Simulation summary

- N₂/Ru(0001) with 1.3 preadsorbed C6H5C2H5 per nm², 1.59 nm² cell, PhEt: ethylbenzene: RPBE//rev-vdW-DF2 (remark: the same calculation in rev-vdW-DF2 missed its lab check on clean surfaces; the clean surface's cell may differ in width) ΔE_ads relative to the clean surface (positive = weaker adsorption) 0.05 eV
- H adatom on the Mo(110) surface with an initial Si areal density of 14.3 nm⁻², supercell area of 1.75 nm²: optB88-vdW//rev-vdW-DF2 (remark: the same calculation in rev-vdW-DF2 missed its lab check on clean surfaces; the surface itself rearranges; the clean surface's cell may differ in width) ΔE_ads relative to the clean surface (positive = weaker adsorption) 0.22 eV